{"formula": "trigonal GaInTe2", "sg": "P-3m1", "xc": "r²SCAN", "heat of formation [eV atom⁻¹]": -0.44}
{"formula": "tetragonal Mn5CuO8", "sg": "I-4m2", "xc": "r²SCAN", "heat of formation [eV atom⁻¹]": -1.88}
{"formula": "rhombohedral U2YS2", "sg": "R-3m", "xc": "r²SCAN", "heat of formation [eV atom⁻¹]": -1.54}
{"formula": "orthorhombic BiLiCs2", "sg": "Cmcm", "xc": "HSEsol", "heat of formation [eV atom⁻¹]": -0.51}